First-principles data

Within GW (G₀W₀@PBEsol), GeAsF5 (P1) is found to have a calculated band gap of 6.5 eV.
Within r²SCAN, the (110) surface plane of LaPt2SnP (lanthanum platinum tin phosphide) (P4/nmm) (4.5 Å slab) is found to have a calculated band gap of 0.0 eV.